First-principles data

Task: estimate the r2SCAN result for a (001) slab of tetragonal CoTa2O7 (space group No. 119).
Answer: surface energy per unit area 0.69 J m-2

Experiment gives BaSO4 (Pnma) a cohesive energy of 2929 kJ/mol (298 K, standard enthalpy of atomisation). Experiment gives BaSO4 (orthorhombic, Pnma) a density of 4.5 g/cm³ (298 K).
Task: estimate the r2SCAN result for BaSO4 (space group Cmcm).
Answer: D_calc 3.94 g/cm3, energy relative to competing phases 70 meV per atom and cohesive energy per atom 5.08 eV atom⁻¹

Q: What does AFQMC on cohesion (against r²SCAN) give for tetragonal SrY2S2F4 (space group No. 139)?
A: The ΔE_coh (AFQMC − DFT) is 0.01 eV atom⁻¹.

Task: estimate the HSE06 result for monoclinic Na3AlSiO4(CO3) (space group No. 11).
Answer: computed electronic band gap 6.08 eV

Q: What does DD-r²SCANH give for BeO (space group F-43m)?
A: The smallest vertical gap relative to the band gap Eg, both from DD-r2SCANH is 0.87 eV.

Task: estimate the r2SCAN result for SrCu2F6 (space group Pnma).
Answer: magnetic moment per atom 0.00 Bohr magnetons per atom

Q: What does r²SCAN+U give for monoclinic CrV2O5 (space group No. 9)?
A: The shear modulus G is 98 GPa and the E-modulus is 256 GPa.

Task: estimate the r2SCAN result for cubic BaCa3TiAs4 (space group No. 218).
Answer: bulk modulus B 48 GPa

Q: What does r²SCAN+rVV10 give for monoclinic Mg4(BH4)(BO3)2F (space group No. 5)?
A: The formation energy per atom is -2.12 eV atom⁻¹.

Task: estimate the HSE06 with spin-orbit coupling result for monoclinic Pd3Sc2S6 (space group No. 12).
Answer: computed electronic band gap 0.85 eV

Task: estimate the r²SCAN+U result for SrMo2O4 (space group I41/amd).
Answer: formation energy per atom -2.30 eV atom⁻¹

Q: What does r2SCAN give for Na6MgSi8 (space group Pa-3)?
A: The D_calc is 1.66 g/cm3, the energy relative to competing phases is 76 meV per atom and the cohesive energy per atom is 3.04 eV atom⁻¹.

Q: What does r²SCAN+U+rVV10 give for tetragonal Mn2VO(PO4)2 (space group No. 108)?
A: The bulk modulus B is 58 GPa.

Q: What does r2SCAN give for triclinic Sr2YF7 (space group No. 1)?
A: The formation energy per atom is -4.36 eV atom⁻¹.

Task: estimate the HSE06+D3 result for Au2O3Se3S (space group P1).
Answer: formation energy per atom -0.49 eV atom⁻¹

Task: estimate the r²SCAN+U result for tetragonal Y2Cu2O5 (space group No. 141).
Answer: shear modulus G 48 GPa and E-modulus 130 GPa

Q: What does r²SCAN+rVV10 give for trigonal NaSc3Sb2O8 (space group No. 164)?
A: The V/N is 16.6 Å3/atom.

Q: What does r²SCAN+rVV10 give for orthorhombic NiFe2Se3 (space group No. 59)?
A: The computed electronic band gap is 0.00 eV.

Task: estimate the r2SCAN result for rhombohedral Li2FeCuAs2 (space group No. 160).
Answer: bulk modulus B 64 GPa

Q: What does PBEsol+DMFT at 600 K with a fixed double counting, paramagnetic give for hexagonal ZrCoGe (space group No. 189) (double counting: fixed, bands: pbesol, kelvin: 600)?
A: The charge gap of the paramagnetic DMFT solution is 0.0 eV, the mass renormalisation factor within DMFT is 1.71, the DMFT Sommerfeld coefficient Cel/T per formula unit is 11.7 mJ/(mol K²), the largest long-lived local moment along one axis in paramagnetic DMFT is 0.53 μB and the maximum root-mean-square z component of the instantaneous local moment in DMFT is 1.52 μB.

Q: What does PBEsol give for hexagonal TiMoBe4 (space group No. 194) (remark: the magnetic order is undecided)?
A: The largest local moment is 0.21 μB, the spontaneous magnetization is 0.07 T, the absolute spin polarisation at the Fermi level is 7 % and the energy by which FM order is favored over the best competing order is 1 meV per magnetic atom.

Task: estimate the r2SCAN result for a (012) slab of orthorhombic Nb5MoBiSb (space group No. 25).
Answer: surface energy per unit area 2.07 J m-2

Q: What does r2SCAN give for monoclinic Ba2AgC (space group No. 12)?
A: The formation energy per atom is -0.13 eV atom⁻¹.

Task: estimate the r²SCAN+rVV10 result for orthorhombic La4NiSb5 (space group No. 25).
Answer: D_calc 6.62 g/cm3, energy relative to competing phases 34 meV per atom, cohesive energy per atom 4.82 eV atom⁻¹ and DOS at the Fermi level 0.29 per eV per atom